{"formula": "amorphous InGaZnO_x (In/Ga/Zn molar ratio 3/1/1)", "case": "11 non-hydroxyl O atoms (those within 4 Å of the defect) at interstitial H (charge -1; as a hydroxyl; nearest metals Ga at 2.4 Å, Zn at 2.7 Å, Ga at 2.8 Å, Zn at 2.8 Å and Zn at 3.0 Å)", "xc": "DFT-r2SCAN", "remark": "not checked against measurements; a learned potential made the glass; it may ionize in a larger cell; metals trap two of the electrons, and in HSE06 such forms are almost never as stable as charge +1; includes a lasting rearrangement of the glass; without the cell's charged background, about 0.2 eV higher per unit of positive charge", "mean initial-state chemical shift in O 1s binding energy with respect to the same sites in the defect-free host [eV]": 0.01}
{"formula": "H-covered NiAl(110) at a coverage of 4.3 H atoms/nm², starting from the clean surface", "case": "reaction H(g) → H(surface), surface area of 0.92 nm² per cell", "xc": "RPBE//r2SCAN+rVV10", "remark": "r2SCAN+rVV10 missed its lab check", "mean reaction energy between zero coverage and this coverage [eV]": -2.46}